Computed values

Cd2PbHg3S3Se3 in P31m was studied in WC (remark: doubtful: it includes the strain energy of another functional's geometry), where its mixing energy relative to CdHgSSe and PbHgSSe in the P3m1 structure equals -5.639 meV atom⁻¹.
Within WC, CdPb2Hg3S3Se3 in P31m (remark: doubtful: it includes the strain energy of another functional's geometry) is found to have a mixing energy relative to CdHgSSe and PbHgSSe in the P3m1 structure of 2.660 meV atom⁻¹.